Simulation summary

| formula | space group | system | method | remark | result |
|---|---|---|---|---|---|
| gas-phase reaction Hf(CH3O)(MeCp)2(CH3) + Si(NH2)4 → Hf(CH3O)(MeCp)2(NH2) + Si(CH3)(NH2)3 | - | second reactant: a molecular model of an amino group; surface modeled: silicon nitride | r2SCAN-D4//ωB97X-D3(BJ) | not checked against measurements | reaction enthalpy at 298 K -21.5 kJ/mol |
| asymmetric 48.6° grain boundary (2 -5 0)/(-14 -1 8) (Σ87) in fcc Cu | - | - | r2SCAN | - | radius of the largest interstitial hole, to the nearest nucleus 2.01 Å |
| the reaction Ti(HF)(NH)F2* → Ti(NH)F2* + HF* on N/Ti-terminated TiN(100) | - | - | harmonic transition-state theory on r2SCAN+rVV10//rev-vdW-DF2 | the same calculation in rev-vdW-DF2 missed its lab check on barriers; freeing the products takes more than this barrier; no saddle, as the path falls straight to the products; a reactant or product has no intact minimum | log10 of the forward rate constant in s⁻¹ (200 °C) 10.6; log10 of the forward rate constant in s⁻¹ (300 °C) 11.1; log10 of the forward rate constant in s⁻¹ (400 °C) 11.4 |
| amorphous In-Zn-O with In:Zn = 1:3 | - | Zn atom (bonded to 4 O at 1.89 to 2.22 Å), defect-free, quenched sample 4 | r2SCAN with semicore states | such values missed their lab check; a learned potential made the glass | quadrupole coupling C_Q of ⁶⁷Zn 35.3 MHz |
| (benzene)(1,3-cyclohexadiene)ruthenium adsorbed on hydroxylated anatase TiO2(001), with 4.7 terminal OH per nm² | - | coverage 0.78 per nm², intact | r2SCAN+rVV10 | the real surface's reconstruction is left out | shortest nonbonded distance from adsorbate Ru to surface H 2.52 Å; largest change in Ru-C bond length on adsorption 0.060 Å; largest change in C-C bond length on adsorption 0.013 Å |
| monoclinic ZrO2 | P21/c | N on O's site next to interstitial H, charge +2, on the O site with 3 Zr at 2.05 to 2.16 Å | r2SCAN | such values missed their lab check, which had only other elements | initial-state Zr 3d binding-energy shift from the perfect crystal (mean over 2 atoms 2.4 Å from the defect's centre) 0.30 eV; initial-state Zr 3d binding-energy shift from the perfect crystal (one atom 2.8 Å from the defect's centre) 0.52 eV; initial-state Zr 3d binding-energy shift from the perfect crystal (one atom 3.2 Å from the defect's centre) 0.42 eV; initial-state Zr 3d binding-energy shift from the perfect crystal (one atom 3.3 Å from the defect's centre) 0.28 eV; initial-state Zr 3d binding-energy shift from the perfect crystal (one atom 3.6 Å from the defect's centre) 0.48 eV |
| alpha-cristobalite SiO2 (101) surface, single silanol coverage 4.9 /nm² | - | reaction O-H* + Ir(EtCp)(cod) → O-Ir(cod)* + EtCpH (first ligand exchange; cod = 1,5-cyclooctadiene), 1.63 nm² cell | ωB97M-V//r2SCAN+rVV10 | r2SCAN+rVV10 missed its lab check on barriers; the saddle may be that of another motion | activation barrier (from the adsorbed state) 1.68 eV; transition-state energy (relative to the separated reactants) 0.66 eV; reverse barrier (from the adsorbed products) 0.55 eV; overall barrier (largest rise from any state to a later one, desorption included) 2.67 eV |
| solid Ga(py)Cl2H | - | molecular crystal, space group P-1, 4 formula units per primitive cell | PBE0-D4//rev-vdW-DF2 | the same calculation in rev-vdW-DF2 missed its lab check on differences between like compounds | static sublimation energy (no vibrations) 115.5 kJ/mol; sublimation enthalpy at 298 K (estimated as the static energy minus 2RT) 110.5 kJ/mol; D4 dispersion part of the static sublimation energy 89.4 kJ/mol |
| Cu2O(100) with 5.6 bridging OH/nm² (model of native copper oxide) | - | reaction [C5H7O2]* + Ru(tmm)(CO)3 → [C5H7O2]Ru(tmm)(CO)2* + CO (Ru(tmm)(CO)3 = tricarbonyl(trimethylenemethane)ruthenium) at a full inhibitor layer of acetylacetone (enol) (bound by Hacac + OH* → C5H7O2* + H2O; 2.8 per nm²), less one molecule per cell,, 1.43 nm² cell, gas at 10 Pa | transition-state theory on optB88-vdW//r2SCAN+rVV10 | not checked against measurements; an unconfirmed saddle; with estimated vibrations | log10 of the rate constant of the reaction from the adsorbed state in s⁻¹ (250 °C) -8.6 |
| low-density amorphous InGaZnO4 (5.24 g/cm³) | - | O atom (neighbours Ga at 1.82 Å (which has 4 O), Ga at 1.85 Å (4 O), Zn at 1.94 Å (4 O)), defect-free, quenched sample 7 | LAK ΔSCF on r2SCAN geometries | not checked against measurements; a learned potential made the glass | core-level O 1s binding-energy shift (relative to its element's mean in the defect-free film) 0.51 eV |
| Ru(0001), with a quarter layer of O in hcp hollows (2×2) | - | Si atom (in SiH; bonded to H, and to 3 Ru of the surface) of reacted SiH4 (split into SiH2 (on Ru) and 2 × H (on Ru)), coverage 0.99 per nm² | PBEsol ΔSCF on r2SCAN+rVV10 geometries | not checked against measurements; other products may be lower | core-level Si 2p3/2 binding-energy shift (relative to Si bonded to 4 H in gaseous SiH4, after adding the adsorbate-free surface's work function) -2.22 eV |
| dissociation of adsorbed CHOH into adsorbed COH and H on Mo/N-terminated β-Mo2N(001) | - | - | harmonic transition-state theory on RPBE//rev-vdW-DF2 | the program warned about an electronic state; only an estimate, as no saddle converged | log10 of the forward rate constant in s⁻¹ (200 °C) 11.4; log10 of the forward rate constant in s⁻¹ (300 °C) 11.7; log10 of the forward rate constant in s⁻¹ (400 °C) 11.9 |
| wet-etch step in which aqueous HF2⁻ cleaves the SiC or SiCO model cluster Si(OH)3-C(SiH3)3 at the Si-C bond | - | 3 further explicit waters, etchant at 1 mol/L, associative path | ωB97M-V/C-PCM//B3LYP-D4 | this method missed its lab check | Gibbs energy of the reactant complex relative to the separated reactants (25 °C) 2.0 kJ/mol; Gibbs energy of the first transition state relative to the separated reactants (Si-F forms, 25 °C) 57.3 kJ/mol; Gibbs energy of the first intermediate relative to the separated reactants (adduct, 25 °C) 31.0 kJ/mol; Gibbs energy of the second transition state relative to the separated reactants (Si-C breaks, 25 °C) 83.6 kJ/mol; Gibbs energy of the second intermediate relative to the separated reactants (with the bond broken and a new group on the center, 25 °C) 59.0 kJ/mol; Gibbs energy of the product complex relative to the separated reactants (25 °C) -73.2 kJ/mol |
| gaseous B(NMe3) | - | name: (trimethylamine)boron | binary-encounter-Bethe (BEB) theory on Hartree-Fock orbitals with an ωB97M-V threshold | not checked against measurements | electron-impact ionization rate coefficient (Maxwellian electrons, kT = 2 eV) 2.6e-15 m³/s; electron-impact ionization rate coefficient (Maxwellian electrons, kT = 3 eV) 9.4e-15 m³/s; electron-impact ionization rate coefficient (Maxwellian electrons, kT = 5 eV) 3.3e-14 m³/s; electron-impact ionization rate coefficient (Maxwellian electrons, kT = 10 eV) 1.2e-13 m³/s |
| Ni2Al3 | P-3m1 | interstitial Si | r2SCAN + defect scattering theory | not checked against measurements | residual resistivity in the dilute limit (averaged over directions) 9.92 μΩ cm per at.%; residual resistivity in the dilute limit (along a) 7.18 μΩ cm per at.%; residual resistivity in the dilute limit (along c) 15.4 μΩ cm per at.% |
| cubic boron nitride | - | tungsten replacing boron, charge +1, 2 unpaired electrons, no free-carrier scattering | HSE06 (partly with r2SCAN force constants) + T-matrix and Boltzmann transport | the same calculation in r2SCAN missed its lab check on dopants that give free carriers; the defect's scattering is probably a little low; leaves out scattering by the defect's spin or reorientation; from a small supercell, whose images affect the defect strongly | lattice thermal conductivity at 300 K (1e17 defects/cm³) 900 W/(m K); lattice thermal conductivity at 300 K (1e18 defects/cm³) 861 W/(m K); lattice thermal conductivity at 300 K (1e19 defects/cm³) 688 W/(m K); lattice thermal conductivity at 300 K (1e20 defects/cm³) 300 W/(m K); lattice thermal conductivity at 300 K (1e21 defects/cm³) 61.7 W/(m K) |
| Si on Ti's site in amorphous Ti42C17N41 | - | mean over sites | r2SCAN | not checked against measurements; a learned potential made the glass; some hops differ from the host atom's; sites were chosen for an easy hop of the host's atom | binding energy to a neighbouring Ti vacancy (positive if they attract) 0.11 eV |
| Rh(CO) adsorbed on Rh(111) already carrying 7.9 O adatoms per square nanometre | - | 1.01 nm² cell | r2SCAN+rVV10//rev-vdW-DF2 | the same calculation in rev-vdW-DF2 missed its lab check on clean surfaces; the layer rearranges into a higher form than its reference, and a lower one may exist; the search may have missed a lower arrangement of the layer; the slab's lower magnetic state isn't used | formation energy (against Rh(s), CH4(g), H2O(g) and H2(g)) 3.36 eV; change in adsorption energy from the clean surface (positive if weaker) 1.14 eV |
| corundum (aluminium oxide) | - | beryllium replacing aluminum, charge +3, Be relaxed off the site, no free-carrier scattering, 1e20 defects/cm³ | r2SCAN + T-matrix and Boltzmann transport | this method missed its lab check on dopants that give free carriers; the defect's scattering is probably a little low | mean phonon-defect scattering rate (2 THz) 1.6 ns⁻¹; mean phonon-defect scattering rate (3 THz) 8.6 ns⁻¹; mean phonon-defect scattering rate (4 THz) 41 ns⁻¹; mean phonon-defect scattering rate (6 THz) 120 ns⁻¹; mean phonon-defect scattering rate (8 THz) 200 ns⁻¹; mean phonon-defect scattering rate (12 THz) 230 ns⁻¹ |
| CHCHCHCHCH adsorbed on W(110) | - | - | RPBE//rev-vdW-DF2 | the same calculation in rev-vdW-DF2 missed its lab check | formation energy (against CH4(g) and H2(g)) 4.72 eV |
| gas-phase reaction NbO(OH)3 → NbO(OH)2 + OH | - | - | r2SCAN-D4//PBE0-D3(BJ) | not checked against measurements | bond dissociation enthalpy at 298 K 496.8 kJ/mol |
| SiCO glass without hydrogen (carbon content 9 at.%, represented by Si42C10O64) | - | reaction Si-O + H2 → Si-H + H-O of one molecule with one Si-O bond, at one 1.7 Å bond picked for a low transition state, with the attacked Si bonded to 3 O and 1 C, and the leaving O to 2 Si at an angle of 125° to the bond | r2SCAN+rVV10 | not checked against measurements; the glass is a bond-switching model | energy of the molecule beside the bond before it reacts (relative to the free gas and the empty glass) -0.12 eV |
| p(2×2)-O/Ir(111) (0.25 ML, fcc hollow) | - | C atom (bonded to H and 2 C; one of 4 alike) of intact adsorbed benzotriazole, coverage 0.98 per nm² | r2SCAN ΔSCF on r2SCAN+rVV10 geometries | not checked against measurements; a charge-transfer final state, so the main line may lie higher | core-level C 1s binding-energy shift (relative to C bonded to H and 2 C in gaseous benzotriazole, 1.38 and 1.40 Å from its heavy neighbours, after adding the adsorbate-free surface's work function) -0.46 eV; final-state (screening) part of the C 1s shift (relative to C bonded to H and 2 C in gaseous benzotriazole, 1.38 and 1.40 Å from its heavy neighbours, after adding the adsorbate-free surface's work function) -1.88 eV |
| bare Pt(111) surface | - | reaction MoCl5 → MoCl4* + Cl* at a full inhibitor layer of trimethoxy(propyl)silane (bound by Si(nPr)(OMe)3 → SiC6H15O3* + ½ H2; 1.8 per nm²), less one molecule per cell,, 1.67 nm² cell, gas at 10 Pa | transition-state theory on r2SCAN+rVV10 | not checked against measurements; with estimated vibrations | Arrhenius activation energy of the reaction from the adsorbed state (400 °C) 0.26 eV; log10 of the prefactor of the reaction from the adsorbed state in s⁻¹ (400 °C) 13.2; log10 of the rate constant of the reaction from the adsorbed state in s⁻¹ (400 °C) 11.3; log10 of the reverse rate constant in s⁻¹ (400 °C) 11.0; log10 of the forward rate per site in s⁻¹, ignoring the reverse reaction (400 °C) 4.1 |
| bilayer of MoSSe (S-Mo-Se from the bottom) on WSe2 sliding from AbA BaB to AbA CbC stacking | - | sites lettered from the bottom, anions in capitals, strained to a common lattice | LDA | not checked against measurements; the LDA lacks long-range dispersion | interlayer binding energy (in AbA BaB stacking) 13.61 meV/Å² |
| initially clean AlN(10-10) with 1.1 nm⁻² of N replaced, each by 3 Br | - | 0.93 nm² cell | HSE06//r2SCAN+rVV10 | - | highest occupied level of the slab's upper half (relative to vacuum) -7.12 eV; lowest unoccupied level of the slab's upper half (relative to vacuum) -2.94 eV |
| gaseous IrCp(C2H4) | - | name: (cyclopentadienyl)(ethylene)iridium | ωB97M-V//ωB97X-D3(BJ) | not checked against measurements | vertical ionization energy 7.13 eV; adiabatic ionization energy 6.80 eV; vertical electron affinity 0.59 eV; adiabatic electron affinity 0.92 eV; anion vertical detachment energy 1.09 eV |
| beta-trisilicon tetranitride | P63/m | native silicon interstitial, net spin 0 μB at charge 0 and 1 μB at charge -1 | HISS | the spin is unsure; a lower electronic state was found; one vibration describes it poorly; such values missed their lab check | Huang Rhys factor (charge 0, from the geometry of charge -1) 33; effective phonon energy (charge 0, along the 0/-1 configuration coordinate) 36 meV; Huang Rhys factor (charge -1, from the geometry of charge 0) 48; effective phonon energy (charge -1, along the 0/-1 configuration coordinate) 31 meV; emission width at 0 K (hole capture at charge -1) 0.43 eV |
| the gas-phase protolysis SiH(CH3)3 + N2H4 → Si(CH3)3(NHNH2) + H2 | - | - | ωB97X-D3(BJ) | - | Si-H distance (reacting bond in the first reactant) 1.49 Å; Si-H Mayer bond order (reacting bond in the first reactant) 0.94; Hirshfeld charge on the Si in the first reactant 0.36 e; H-N distance (reacting bond in the second reactant) 1.02 Å; H-N Mayer bond order (reacting bond in the second reactant) 0.99 |
| beta-Ga2O3 | C2/m | interstitial H next to interstitial H, charge 0, Cs symmetry, local vibrational mode: the 4th highest of 4, mainly a rattling of the whole H2 molecule | r2SCAN | the structure may be metastable in r2SCAN; may lie within the host's longitudinal optical band | share of the mode's kinetic energy (on the other of the defect's two H) 0.50; share of the mode's kinetic energy (on one of the defect's two H) 0.33 |
| CH4 adsorbed on hydroxylated bixbyite Y2O3(111), with 3.1 bridging OH per nm² | - | coverage 0.52 per nm², intact | r2SCAN+rVV10 | - | net Bader charge on the adsorbate -0.03 e; vacuum level shift on adsorption -0.04 eV |
| gas-phase dissociative electron attachment e⁻ + Ni(MeCp)F → Ni(MeCp)⁻ + F | - | - | r2SCAN-D4//ωB97X-D3(BJ) | not checked against measurements; a ground state's spin is unsure | thermochemical threshold energy at 0 K 4.70 eV |